Computed values

| Compound | Space group | System | Theory | m_Mg at the TS [Bohr magnetons] | Relaxation volume ΔV_rel at the transition state [Å³] | d_min(Mg-Ti) at the TS [Å] | d_min(Mg-Al) at the TS [Å] |
|---|---|---|---|---|---|---|---|
| hexagonal AlTi2N | P63/mmc, no. 194 | vacancy-assisted Mg migration, on Al's site, paired with a vacancy of Al | r2SCAN | 0 | 7.5 | 2.86 | 2.96 |